Simulation summary

1. CeHf7O16 (space group P1): r2SCAN dE_g/dP 19.4 meV/GPa, calculated bandgap volume deformation potential αV -4.09 eV, incompressibility K 210 GPa
2. BaSn₃S₄ (space group Cmcm, No. 63): r2SCAN+rVV10 dE_g/dP -158 meV/GPa, calculated bandgap volume deformation potential αV 4.72 eV, calculated volume deformation potential of the minimum direct band gap 4.72 eV, incompressibility K 29.8 GPa